r2SCAN+rVV10 gives C21H30AgF6Sb [R3] a shortest C–H bond length of 1.08 Å, a shortest Sb–F bond length of 1.89 Å and a shortest Ag–C bond length of 2.34 Å.

r2SCAN gives RbPb₂Ta₃O₁₀ [No. 123] a shortest Ta–O bond length of 1.77 Å, a shortest Pb–O bond length of 2.64 Å and a shortest Rb–O bond length of 3.17 Å.

r2SCAN+rVV10 predicts that Hg5In4Cl4 [C2/m] has a shortest In–Cl bond length of 2.72 Å, a shortest Hg–In bond length of 2.98 Å and a shortest Hg–Hg distance of 3.02 Å.

r2SCAN+rVV10 predicts that Y3Se4 [I4/mmm] has a shortest Y–Se bond length of 2.83 Å.

r2SCAN gives NbPdS2 [P63/mmc] a shortest Pd–S bond length of 2.29 Å and a shortest Nb–S bond length of 2.46 Å.

r2SCAN+rVV10 predicts that CsK₂Ag₃Bi₂ [No. 166] has a shortest Ag–Bi bond length of 2.79 Å, a shortest K–Bi bond length of 3.61 Å and a shortest Cs–Bi bond length of 4.01 Å.

r2SCAN predicts that Na₂Ag₂HfSe₄ [No. 12] has a shortest Ag–Se bond length of 2.59 Å, a shortest Hf–Se bond length of 2.72 Å and a shortest Na–Se bond length of 2.95 Å.

r2SCAN gives Fe₅Rh₄Pt [No. 123] a shortest Fe–Rh bond length of 2.58 Å and a shortest Fe–Pt bond length of 2.63 Å.

r2SCAN+rVV10 predicts that AgAlBr₂Cl₂ [No. 1] has a shortest Al–Cl bond length of 2.15 Å, a shortest Al–Br bond length of 2.31 Å and a shortest Ag–Cl bond length of 2.59 Å.

r2SCAN+rVV10 gives RbAlThTe₄ [No. 11] a shortest Al–Te bond length of 2.57 Å, a shortest Th–Te bond length of 3.13 Å and a shortest Rb–Te bond length of 3.52 Å.

r2SCAN+rVV10 gives C12H12AgK5N2O22S4 [P-1] a shortest Ag–O bond length of 2.26 Å and a shortest K–O bond length of 2.64 Å.

r2SCAN gives NaNpO₂(OH)₂ [No. 19] a shortest O–H bond length of 0.97 Å, a shortest Np–O bond length of 1.87 Å and a shortest Na–O bond length of 2.32 Å.

r2SCAN predicts that CsCl-type PuRu [Pm-3m] has a shortest Pu–Ru bond length of 2.94 Å.

r2SCAN gives Mn₃Fe₅ [No. 65] a shortest Mn–Mn distance of 2.48 Å and a shortest Fe–Fe distance of 2.49 Å.

r2SCAN+rVV10 predicts that HfVTe₄ [No. 10] has a shortest V–Te bond length of 2.75 Å and a shortest Hf–Te bond length of 2.85 Å.

r2SCAN predicts that Ca4RhAu3 [R-3m] has a shortest Ca–Au bond length of 2.98 Å and a shortest Ca–Rh bond length of 3.00 Å.